DFT results

## K2PdS2 in Cmc2_1, neutral palladium interstitial, 30-atom supercell, elemental reference states
DFT (LDA) results
remark: doubtful: it includes the strain energy of another functional's geometry
formation energy: 0.91 eV

## TaNb3C4 in Pm-3m
DFT-r2SCAN results
density of states within about 0.4 eV of the Fermi level: 0.341 states/eV per atom

## CeYAg4In2 in P4/mmm
MVS results
net magnetic moment: 0.14 μB/atom

## ZrPd14Sn in P4/mmm, neutral palladium vacancy (site 4 of 5), 32-site supercell
DFT-r2SCAN results
mean outward shift of the defect site's first shell of neighbours: -0.049 Å
largest shift of a host atom: 0.066 Å

## Cs2NaTiCl6 in Fm-3m
DFT-PBEsol results
lowest optical phonon at the zone centre (negative if imaginary): 47.03 cm⁻¹

## BaCF in C2/m, phosphorus-for-carbon substitution, site fraction 1/8
DFT-r2SCAN results
lattice constant a: 7.810 Å
lattice constant b: 4.380 Å
lattice constant c: 7.750 Å
mean distance from the doped site to its nearest neighbour: 1.629 Å
change in volume per atom: 2.245 %

## AgPS(100) surface in Pnma, 5.9 Å thick film
optB88-vdW results
remark: doubtful: it includes the strain energy of another functional's geometry
surface energy: 0.40 J/m2

## Cd2Zn5S5Te2 in R3m
DFT-HSE06 results
theoretical widest gap near the Fermi level: 1.017 eV
theoretical gap between filled and empty levels: 1.017 eV

## SrPdZnSn2(100) surface in P4/nmm, 4.5 Å thick film
DFT-PBEsol results
surface energy: 0.83 J/m2

## CoNiZn2 in Fm-3m, Li substituting for Ni, 1 in 8
DFT-r2SCAN results
density of states within about 0.4 eV of the Fermi level: 0.652 states/eV per atom

## Nb2WSi3Ge3 in C2
PET-OMAD-S (machine-learned potential) results
bulk modulus: 169 GPa

## V4CrMn3(110) surface in P4/mmm, 10.1 Å thick film
SevenNet-0 (machine-learned potential) results
surface energy: 2.88 J/m2

## NbWPd2Si2 in P21/m, (010) surface, 5.5 Å film
vdW-DF-cx results
work function: 4.45 eV

## BaGaSnH in P3m1, antimony-for-tin substitution, site fraction 1/9
vdW-DF2 results
theoretical gap between filled and empty levels: 0.000 eV

## La2Co3RuGe4 in P-4m2, neutral cobalt vacancy (site 2 of 3), 30-site supercell
DFT-PBEsol results
density of states within about 0.4 eV of the Fermi level: 0.693 states/eV per atom
spin polarisation near the Fermi level: 3.52 %
largest spin moment on one atom: 0.288 μB

## pyrochlore Y2V2O7
HISS results
largest spin moment on one atom: 0.890 μB